{"compound": "bare Ru(0001)", "system": "tetrakis(tert-butoxo)hafnium adsorbed on a full inhibitor layer of acetylacetone (enol) (bound by Hacac → C5H7O2* + ½ H2; 2.5 per nm²), less one molecule per cell,, 1.57 nm² cell", "method": "r²SCAN+rVV10", "shortest distance from the molecule's H to the surface's Ru [Å]": 2.98, "height of the precursor's Hf above the undisturbed layer's top heavy atom [Å]": 3.1, "net Bader charge of the adsorbed molecule [e]": -0.02}